Calculated properties

Task: estimate the CHGNet 0.3.0 (machine-learned potential) result for Mo2TaNbO8 (space group Cmm2) (remark: doubtful: it relaxed to a cell whose proportions differ from the given one's by over 8%).
Answer: transverse speed of sound in a polycrystal 2.630 km/s and elastic Debye temperature 380.8 K

Q: What does r2SCAN give for Mo4S7Se (space group P3m1) (remark: doubtful: it includes the strain energy of another functional's geometry)?
A: The formation energy is -0.96 eV/atom.

Q: What does PBEsol give for TiPdSi2 (space group Pmc2_1)?
A: The lowest optical phonon at the zone centre (negative if imaginary) is 91.71 cm⁻¹.

Q: What does HSE06@PBE give for the (10-10) surface of MgTe (space group P6422) (14.2 Å film)?
A: The calculated band gap is 2.41 eV.
As measured, bulk MgTe (zincblende, F-43m) has a band gap of 3.4 eV (direct, low temperature).

Q: What does PBEsol give for a substitutional P impurity at the Te site (P(Te)) (3-fold site) in a sheet of Sb2SeTe2 (1 in 14)?
A: The lattice constant a is 4.129 Å, the height between the outermost atoms is 7.281 Å, the mean distance from the doped site to its 3 nearest neighbours is 2.614 Å and the change in area per atom is -1.588 %.

Task: estimate the PBEsol result for a (001)-oriented CoCu surface (space group P2/m) (22.3 Å film).
Answer: density of states within about 0.2 eV of the Fermi level 0.923 states/eV per atom, spin polarisation near the Fermi level -64.52 % and largest spin moment on one atom 1.731 μB

Q: What does PBE give for the neutral H interstitial (H(i)) in ferroelectric LN (40-atom cell)?
A: The calculated widest gap near the Fermi level is 3.162 eV and the calculated gap between filled and empty levels is 0.000 eV.
Experimentally, undoped LiNbO3 (R3c) has an optical gap of 3.8 eV (single crystal, onset of fundamental absorption, approximate).

Q: What does PBE give for a (110)-oriented CsCl-type IrAl surface (4.2 Å film)?
A: The density of states within about 0.2 eV of the Fermi level is 0.783 states/eV per atom.

Task: estimate the PET-OMat-S (machine-learned potential) result for neutral interstitial N (N(i)) in NbW2CN2 (space group C2) (24-atom cell, from the pure elements).
Answer: formation energy 3.87 eV

Q: What does PBEsol give for ordered AlSb0.5As0.5 (space group Pmn2_1) (remark: doubtful)?
A: The mean electronic relative permittivity is 11.09.

Task: estimate the PBEsol result for Zr3Sn3N8 (space group R-3m).
Answer: volume 13.4 Å³/atom

Q: What does HSEsol give for the (110) surface of TiPtSi (space group F-43m) (8.3 Å film)?
A: The calculated smallest direct gap is 0.536 eV.